| Formula | Symmetry | Case | expt. | Method | Remark | Magnetic moment per atom [μB per atom] |
|---|---|---|---|---|---|---|
| WIr2Co | #40 | - | - | BEEF-vdW | - | 0.20 |
| CoPd3Pt3 | R3m | on the lattice of CoPd3Ni3 | - | DFT (PBEsol) | - | 0.33 |
| EuCuSF | #129 | +2% [001] uniaxial strain, lateral dimensions fixed | - | TASK | - | 1.75 |
| L12 FePd3 | Pm-3m | at 5 GPa | FePd3 (Cu3Au type, Pm-3m) at ambient pressure: saturation moment per atom 1 μB (approximate value) | HSEsol | - | 1.14 |
| CrAl4 | #87 | - | - | HSE06 hybrid DFT | - | 0.13 |
| vanadium(III) chloride (VCl3) | #12 | - | - | DFT-LDA | - | 0.50 |
| Cr2TiW2N5 | #156 | +2% (0001) biaxial strain | - | HSE06 hybrid DFT | doubtful: a reported test of magnetic order or of stability may not show what is said of it | 0.35 |
| W2Re2Se5Te3 | P3m1 | - | - | DFT-LDA | - | 0.00 |
| Fe5Si7 | #107 | -1% (001) biaxial strain | - | r2SCAN meta-GGA | - | 0.44 |
| TiRhCoGa | F-43m | - | - | r2SCAN meta-GGA | - | 0.25 |
| MgVO3 | #63 | +0.8% (100) biaxial strain | - | mBJ | - | 0.20 |
| NbMn2Te6 | #12 | -1.6% (010) biaxial strain | - | r²SCAN+rVV10 | - | 0.52 |
| TiMnTe4 | #12 | +1.6% (100) biaxial strain | - | rev-vdW-DF2 | - | 0.51 |
| CoNi2Si2 | #139 | same cell size and shape as WNi2Si2 | - | r2SCAN meta-GGA | - | 0.42 |
| CoPd5 | #155 | external pressure of 6 GPa | - | DFT (PBEsol) | - | 0.64 |
| Eu3SnSeTe3 | #160 | - | - | HSE06 hybrid DFT | - | 2.62 |
| fcc Fe | Fm-3m | -1.5% uniaxial strain along [110] | Fe (fcc, Fm-3m): saturation moment per atom 2.5 μB (film, metastable fcc, epitaxial, high-spin, lattice constant 3.65 A) | DFT (PBEsol) | - | 0.36 |
| MoCo4Ni3 | #139 | external pressure of 6 GPa | - | vdW-DF2 | - | 0.51 |
| Co5Al | #123 | - | - | MS-B86bl | - | 1.29 |
| CoNiAl2 | #225 | same cell size and shape as NiAgAl2 | - | AM05 | - | 0.14 |
| μ-Fe7Mo6 | - | - | - | mBEEF | - | 0.79 |
| Ti3VS6Se2 | #156 | same cell size and shape as W3VS6Se2 | - | rVV10 | - | 0.07 |
| TiAg | #221 | same cell size and shape as TiRu | - | AM05 | doubtful | 0.21 |
| MnCo2Ga3 | #123 | - | - | rSCAN | - | 0.41 |
| CaCoPtSi2 | #119 | - | - | DFT (PBEsol) | - | 0.05 |
| NaFeH3 | P63/mmc | spins up-up-down-down | - | DFT-LDA | - | 0.00 |
| LuVO3 | Pnma | - | - | HSE06 hybrid DFT | - | 0.40 |
| Cu2CoCrO4 | #164 | parallel spin alignment | - | HSE06 hybrid DFT | - | 0.38 |
| SRO (SrRuO3) | #140 | external pressure of 4.5 GPa | SrRuO3 (Pnma) at ambient pressure: saturation moment per atom 0.32 μB | LDA+SOC | - | 0.23 |
| MnFe2Pt2Pd5 | #99 | -2.4% biaxial strain in (001), no Poisson relaxation | - | DFT-LDA | - | 1.12 |
| CaFe4Sb12 skutterudite | - | AFM stacking of FM (110) layers | - | SCAN | - | 0.00 |
| CrSeBr | C2/m | on the lattice of CrTeBr | - | HSE06 hybrid DFT | - | 1.00 |